Simulation summary

| formula | case | method | remark | result |
|---|---|---|---|---|
| hydroxylated low-quartz SiO2(0001) with 9.7 geminal Si-OH per nm² | etch step (*O)2SiF2 + HF(g) → (*O)SiF3 + *OH (HF breaking the Si-O back bond), surface unit cell of 1.44 nm² | transition-state theory on RPBE//r2SCAN+rVV10 | r2SCAN+rVV10 missed its lab check on barriers; a higher saddle may lie on the way | log10 of the rate of crossing the barrier in s⁻¹ (from the gas at 1 Torr, per free site, 25 °C) -18.9; log10 of the rate of crossing the barrier in s⁻¹ (from the gas at 1 Torr, per free site, 250 °C) -9.8; log10 of the rate of crossing the barrier in s⁻¹ (from the gas at 1 Torr, per free site, 600 °C) -4.9; log10 of the rate constant of crossing the barrier in s⁻¹ (from the adsorbed state, 25 °C) -14.2; log10 of the rate constant of crossing the barrier in s⁻¹ (from the adsorbed state, 250 °C) -2.9; log10 of the rate constant of crossing the barrier in s⁻¹ (from the adsorbed state, 600 °C) 3.1 |
| H-terminated Si(001)-2×1 (except at the reaction site) | reaction GeH3Cl(g) → GeH3* + Cl* (dissociative adsorption) at the two atoms of one dimer (bare Si and bare Si), 2.36 nm² surface cell | transition-state theory on rev-vdW-DF2//r2SCAN+rVV10 | r2SCAN+rVV10 missed its lab check on barriers | log10 of the rate of crossing the barrier in s⁻¹ (from the gas at 1 Torr, per free site, 400 °C) 4.5; log10 of the rate of crossing the barrier in s⁻¹ (from the gas at 1 Torr, per free site, 600 °C) 4.0; log10 of the rate of crossing the barrier in s⁻¹ (from the gas at 1 Torr, per free site, 800 °C) 3.7; log10 of the rate of crossing the barrier in s⁻¹ (from the gas at 1 Torr, per free site, 1000 °C) 3.5; log10 of the rate constant of crossing the barrier in s⁻¹ (from the adsorbed state, 400 °C) 11.5; log10 of the rate constant of crossing the barrier in s⁻¹ (from the adsorbed state, 600 °C) 11.7 |